Computed values

We ran r2SCAN on HSE06 geometries on a Zr vacancy in baddeleyite (zirconium(IV) oxide) (charge -3, spin 1/2, about C1 symmetry, nucleus: Zr with 7 O at 1.96 to 2.32 Å, 4.68 Å from the atom with the most spin) (remark: this charge is never the stable one) and found that its e²qQ/h (⁹¹Zr) is -39.7 MHz and its Voronoi spin population of the atom is 0.001 electrons.